Computed values

compound; space group; system; functional; remark; result
Rh2Si; No. 62; Ga(Si) defect, 1 in 8; r2SCAN meta-GGA; -; near-Fermi-level density of states (DOS, window half-width ≈ 0.4 eV) 0.640 states/eV per atom
Ni4AgAl5; P4/mmm; neutral Ag vacancy, 40-atom cell; r2SCAN meta-GGA; -; near-Fermi-level density of states (DOS, window half-width ≈ 0.4 eV) 0.363 states/eV per atom
CuAsSe2; Pna21; (100) surface, 11.4 Å film; HISS; doubtful: the cell's symmetry or starting geometry may have kept it from a lower structure; computed min. direct gap 1.311 eV
cesium hexafluoroiridate(IV) (Cs2IrF6); No. 225; neutral F(i) defect, 36-atom cell; r²SCAN+D3(BJ); -; "near-Fermi-level density of states (DOS, window half-width ≈ 0.4 eV) 0.377 states/eV per atom; spin polarisation near the Fermi level -77.31 %; total spin magnetic moment of the cell 5 μ_B; largest single-site spin moment (m_max) 0.690 μ_B"
La5As4Bi; No. 139; (110)-oriented surface, 9.3 Å film; HSE12s; doubtful: the k-points may have missed a band edge, or a crossing of bands; electron affinity 3.78 eV
MnFe3Si4; No. 146; Ga(Si) defect (next to 6 Fe, 1 Mn and 6 Si), 1 in 16; v2-sregTM; -; "near-Fermi-level density of states (DOS, window half-width ≈ 0.4 eV) 0.669 states/eV per atom; spin polarisation near the Fermi level -27.91 %; total spin magnetic moment of the cell 4.958 μ_B; largest single-site spin moment (m_max) 0.970 μ_B"
melilite-type Ba2CoGe2O7; -; neutral H(i) defect, 24-atom cell, from the pure elements; r²SCAN+rVV10; doubtful: it includes the strain energy of another functional's geometry; defect formation enthalpy ΔH_f 1.61 eV
Fr2PdH6; No. 225; -; HSE06 hybrid DFT; -; computed min. direct gap 4.412 eV
AuAg15In4; No. 123; neutral Au(In) defect (site 1 of 2), 40-atom cell, from the pure elements; PET-OMAD-S (machine-learned potential); -; defect formation enthalpy ΔH_f 0.11 eV
Y2ScGa9; No. 123; -; r2SCAN meta-GGA; -; near-Fermi-level density of states (DOS, window half-width ≈ 0.4 eV) 0.362 states/eV per atom
AtBr2Cl; No. 36; -; SCAN+rVV10; -; formation energy from the elements -0.51 eV per atom
NbMoRuC; No. 187; Zr(Nb) defect, 1 in 8; r2SCAN meta-GGA; -; ΔE_sub -0.25 eV
SnTaO3; No. 5; -; AM05; doubtful: it includes the strain energy of another functional's geometry; formation energy from the elements -2.15 eV per atom
La6Rh2CoPt; No. 146; -; r2SCAN meta-GGA; -; "a 7.165 Å; cell length c 19.75 Å"
Ti3PdPt2Ge2Si; No. 38; -; DFT (PBEsol); -; computed VBM–CBM gap 0.00 eV
hafnium triselenide (HfSe3); No. 11; two-dimensional structure, 3 layers; DFT-LDA; -; electron affinity 5.14 eV